Computed values

r²SCAN predicts that Au2Al2Sn (P63/mmc) has a rigidity modulus of 36.3 GPa, a modulus of elasticity in tension of 97.5 GPa, a Poisson's ratio ν of 0.34, a volumetric mass density of 9.46 g cm⁻³, a bulk modulus of 104 GPa and a universal elastic anisotropy index of 1.5.
r²SCAN predicts that VAl13 (C2/m) has a rigidity modulus of 39.6 GPa, a modulus of elasticity in tension of 104 GPa, a Poisson's ratio ν of 0.32, a volumetric mass density of 2.98 g cm⁻³, a bulk modulus of 93.9 GPa and a universal elastic anisotropy index of 1.4.
r²SCAN gives orthorhombic Al$_2$CuCa$_2$ (#71) a rigidity modulus of 34.4 GPa, a modulus of elasticity in tension of 83.6 GPa, a Poisson's ratio ν of 0.22, a volumetric mass density of 2.86 g cm⁻³, a bulk modulus of 48.7 GPa and a universal elastic anisotropy index of 0.94.
r²SCAN predicts that cubic Pr$_3$Sb$_5$O$_{12}$ (#217) has a rigidity modulus of 41.0 GPa, a modulus of elasticity in tension of 101 GPa, a Poisson's ratio ν of 0.23, a volumetric mass density of 5.92 g cm⁻³, a bulk modulus of 61.6 GPa and a universal elastic anisotropy index of 0.04.